We ran HSE on the point defect N_O in monoclinic O2Zr (space group P21/c) (O site in a shell of 3 Zr, mean radius 2.09 Å, charge states +2 and +1 with net moments of 1 μB and 0 μB respectively, the +2 state being metastable) (remark: one charge is never the lowest (negative U); the host also self-traps holes; such energies were too low in their lab check) and found that its vertical emission energy for radiative hole capture at charge state +1 is 0.39 eV and its vertical photoionisation energy for hole release from charge state +2 is 3.00 eV.

When the point defect Au_Zn in zincite (OZn) (net magnetization 1 μB (q = 0), 0 μB (q = -1)) is calculated with HISS (remark: such values missed their lab check), the vertical luminescence energy for conduction-band electron capture, initial defect charge 0 is 0.32 eV, the optical ionization energy (vertical) for electron detrapping from charge -1 is 2.40 eV, the vertical emission energy for radiative hole capture at charge state -1 is 1.06 eV and the vertical photoionisation energy for hole release from charge state 0 is 3.14 eV.

We ran DD-r²SCAN on Si on Hf's site next to a vacancy of O in monoclinic HfO2 (space group P21/c) (on the O site with 3 Hf neighbours at a mean 2.08 Å, net spin 1 μB at charge +1 and 0 μB at charge 0, in a metastable form at charge 0) (remark: one charge is never the lowest (negative U); the host also self-traps holes; such values missed their lab check) and found that its vertical emission energy for radiative hole capture at charge state 0 is 3.62 eV and its vertical photoionisation energy for hole release from charge state +1 is 6.24 eV.

When Sr on Ga's site in β-Ga2O3 (space group C2/m) (on the Ga site with 6 O neighbours at a mean 2.00 Å, net spin 1 μB at charge 0 and 0 μB at charge -1) is calculated with HSE (remark: the same atoms are lower as another defect; such energies were too low in their lab check), the vertical luminescence energy for conduction-band electron capture, initial defect charge 0 is 1.90 eV and the optical ionization energy (vertical) for electron detrapping from charge -1 is 4.21 eV.

When the (Ge_C–Mg_C) defect complex in C (space group Fd-3m) (net magnetization 1 μB (q = -1), 0 μB (q = -2)) is calculated with HISS (remark: it has rearranged away from the named sites; the pair isn't bound at some charges; such values missed their lab check), the vertical luminescence energy for conduction-band electron capture, initial defect charge -1 is 0.18 eV, the optical ionization energy (vertical) for electron detrapping from charge -2 is 1.10 eV, the vertical emission energy for radiative hole capture at charge state -2 is 4.92 eV and the vertical photoionisation energy for hole release from charge state -1 is 5.83 eV.

We ran HSE on the point defect Co_Ti in rutile (O2Ti) (μ_tot(q = 0) = 1 μB, μ_tot(q = -1) = 2 μB, q = -1 in a metastable atomic configuration) (remark: the same atoms are lower as another defect; a lower electronic state was found; depends on the cell's size; such energies were too low in their lab check) and found that its vertical luminescence energy for conduction-band electron capture, initial defect charge 0 is 1.55 eV.

We ran r²SCAN on the point defect V_O in alpha-quartz GeO2 (space group P3121) (μ_tot(q = +1) = 1 μB, μ_tot(q = 0) = 0 μB, q = +1 in a metastable atomic configuration) (remark: one charge is never the lowest (negative U); such energies were too low in their lab check) and found that its vertical luminescence energy for conduction-band electron capture, initial defect charge +1 is 2.16 eV and its vertical photoionisation energy for hole release from charge state +1 is 2.05 eV.

When the (V_In–V_O) defect complex in c-In2O3 (In sublattice position coordinated by 6 O atoms, mean separation 2.19 Å, total spin magnetization 1 μB (charge state 0), 0 μB (charge state -1)) is calculated with HISS (remark: one charge is never the lowest (negative U); such values missed their lab check), the vertical luminescence energy for conduction-band electron capture, initial defect charge 0 is 0.27 eV and the optical ionization energy (vertical) for electron detrapping from charge -1 is 2.88 eV.

When the (N_O–V_O) defect complex in alpha-Al2O3 (net magnetization 1 μB (q = 0), 0 μB (q = -1)) is calculated with HISS (remark: such values missed their lab check), the vertical luminescence energy for conduction-band electron capture, initial defect charge 0 is 2.35 eV, the optical ionization energy (vertical) for electron detrapping from charge -1 is 5.80 eV, the vertical emission energy for radiative hole capture at charge state -1 is 3.65 eV and the vertical photoionisation energy for hole release from charge state 0 is 7.09 eV.

We ran r²SCAN on the (Al_Ga–V_Ga) defect complex in wurtzite GaN (μ_tot(q = +1) = 2 μB, μ_tot(q = 0) = 3 μB, q = +1 in a metastable atomic configuration) (remark: may be a broken-symmetry spin state; the spin is unsure; such energies were too low in their lab check) and found that its vertical luminescence energy for conduction-band electron capture, initial defect charge +1 is 2.04 eV and its vertical photoionisation energy for hole release from charge state +1 is 0.32 eV.

When the (As_Si–H_i) defect complex in 4H-CSi (quasi-cubic (k) Si site, total magnetic moment 1 μB for q = +1 and 0 μB for q = 0, metastable configuration for q = 0) is calculated with HISS (remark: one charge is never the lowest (negative U); such values missed their lab check), the vertical luminescence energy for conduction-band electron capture, initial defect charge +1 is 1.41 eV, the optical ionization energy (vertical) for electron detrapping from charge 0 is 2.72 eV, the vertical emission energy for radiative hole capture at charge state 0 is 0.96 eV and the vertical photoionisation energy for hole release from charge state +1 is 2.27 eV.

When the (Bi_Si–Sb_Si) defect complex in diamond cubic Si (space group Fd-3m) (net magnetization 0 μB (q = +2), 1 μB (q = +1)) is calculated with HSE (remark: the pair isn't bound at some charges; such energies were too low in their lab check), the vertical luminescence energy for conduction-band electron capture, initial defect charge +2 is 0.32 eV, the optical ionization energy (vertical) for electron detrapping from charge +1 is 0.38 eV, the vertical emission energy for radiative hole capture at charge state +1 is 0.75 eV and the vertical photoionisation energy for hole release from charge state +2 is 0.81 eV.

We ran HISS on the (B_Si–C_Si) defect complex in β-N4Si3 (μ_tot(q = +1) = 2 μB, μ_tot(q = 0) = 1 μB, q = +1 in a metastable atomic configuration) (remark: such values missed their lab check) and found that its vertical luminescence energy for conduction-band electron capture, initial defect charge +1 is 4.64 eV and its vertical photoionisation energy for hole release from charge state +1 is 1.98 eV.

We ran r²SCAN on the point defect Sb_Ga in zincblende GaP (space group F-43m) (net magnetization 1 μB (q = +1), 0 μB (q = 0)) (remark: such energies were too low in their lab check) and found that its vertical luminescence energy for conduction-band electron capture, initial defect charge +1 is 0.54 eV, its optical ionization energy (vertical) for electron detrapping from charge 0 is 1.00 eV, its vertical emission energy for radiative hole capture at charge state 0 is 0.85 eV and its vertical photoionisation energy for hole release from charge state +1 is 1.31 eV.

When Zn on B's site in BN (space group F-43m) (net spin 2 μB at charge +1 and 1 μB at charge 0) is calculated with HSE (remark: such energies were too low in their lab check), the vertical luminescence energy for conduction-band electron capture, initial defect charge +1 is 5.29 eV and the vertical photoionisation energy for hole release from charge state +1 is 0.49 eV.

We ran DD-r²SCAN on the (V_In–H_i) defect complex in GaInO4Zn (space group P2/m) (cation-ordered model, 6-fold O-coordinated In site, mean neighbour distance 2.19 Å, spin moment 1 μB at charge +1 and 0 μB at charge 0) (remark: one charge is never the lowest (negative U); such values missed their lab check) and found that its vertical luminescence energy for conduction-band electron capture, initial defect charge +1 is 0.43 eV, its optical ionization energy (vertical) for electron detrapping from charge 0 is 3.57 eV, its vertical emission energy for radiative hole capture at charge state 0 is 0.51 eV and its vertical photoionisation energy for hole release from charge state +1 is 3.65 eV.

We ran r²SCAN on the (Si_As–V_Ga) defect complex in zincblende AsGa (net magnetization 1 μB (q = -1), 0 μB (q = -2)) (remark: one charge is never the lowest (negative U); depends on the cell's size; such energies were too low in their lab check) and found that its vertical luminescence energy for conduction-band electron capture, initial defect charge -1 is 0.56 eV, its optical ionization energy (vertical) for electron detrapping from charge -2 is 0.69 eV, its vertical emission energy for radiative hole capture at charge state -2 is 0.26 eV and its vertical photoionisation energy for hole release from charge state -1 is 0.40 eV.

When Si on Al's site next to a vacancy of N in wurtzite AlN (space group P63mc) (net spin 1 μB at charge +1 and 0 μB at charge 0) is calculated with HSE (remark: such energies were too low in their lab check), the vertical luminescence energy for conduction-band electron capture, initial defect charge +1 is 1.14 eV, the optical ionization energy (vertical) for electron detrapping from charge 0 is 2.70 eV, the vertical emission energy for radiative hole capture at charge state 0 is 2.89 eV and the vertical photoionisation energy for hole release from charge state +1 is 4.45 eV.

When the point defect C_La in hexagonal La2O3 (μ_tot(q = -2) = 1 μB, μ_tot(q = -3) = 2 μB, q = -3 in a metastable atomic configuration) is calculated with DD-r²SCAN (remark: it has rearranged away from the named sites; one charge is never the lowest (negative U); the same atoms are lower as another defect; the host also self-traps holes; such values missed their lab check), the vertical emission energy for radiative hole capture at charge state -3 is 4.26 eV.

We ran HSE on the point defect Si_Y in cubic O3Y2 (space group Ia-3) (Y site in a shell of 6 O, mean radius 2.28 Å, charge states 0 and -1 with net moments of 1 μB and 0 μB respectively, the 0 state being metastable) (remark: it has rearranged away from the named sites; one charge is never the lowest (negative U); the host also self-traps holes; such energies were too low in their lab check) and found that its vertical emission energy for radiative hole capture at charge state -1 is 2.30 eV and its vertical photoionisation energy for hole release from charge state 0 is 5.22 eV.

We ran DD-r²SCAN on the point defect N_O in HfO4Zr (space group Pc) (at an O site coordinated by 2 Hf and 2 Zr (mean distance 2.19 Å), magnetic moment 1 μB in charge state 0 and 0 μB in charge state -1, metastable configuration in charge state 0) (remark: one charge is never the lowest (negative U); such values missed their lab check) and found that its vertical luminescence energy for conduction-band electron capture, initial defect charge 0 is 3.06 eV and its optical ionization energy (vertical) for electron detrapping from charge -1 is 5.56 eV.

When the (Ga_Si–Zr_Si) defect complex in quartz (O2Si) (space group P3221) (μ_tot(q = +1) = 2 μB, μ_tot(q = 0) = 1 μB, q = +1 in a metastable atomic configuration) is calculated with r²SCAN (remark: the same atoms are lower as another defect; one charge would lose its carrier to a band; depends on the cell's size; such energies were too low in their lab check), the vertical luminescence energy for conduction-band electron capture, initial defect charge +1 is 6.40 eV and the vertical photoionisation energy for hole release from charge state +1 is 0.21 eV.